Compound & Symmetry & System & Theory & Remark & DOS near EF (about ±0.4 eV) [states/eV per atom] \\
\hline
Ni2Ti2SiGe & #11 & at 8 gigapascals & r2SCAN+SOC & doubtful: the average over energy may be far from the value at the Fermi level itself, and can even change the other way & 0.450 \\